Calculated properties

r2SCAN+rVV10 predicts that the (116) face of Be₄CdTe₅ (I4̄m2) (remark: perhaps lowered by a distortion) has a surface energy of 0.58 J/m².